At the DFT-LDA level, monoclinic AsNOTh2 (space group Cm, no. 8) (remark: doubtful: it includes the strain energy of another functional's geometry) shows a configurational energy (P3m1 ordering taken as zero) of 2.485 meV per atom.
At the PET-OMAD-S (machine-learned potential) level, hexagonal Hf3P4Ti (space group P-6m2, no. 187) (P-6m2 site ordering, fraction of unlike pairs = 0%) shows a configurational energy (P3m1 ordering taken as zero) of 1.340 meV per atom.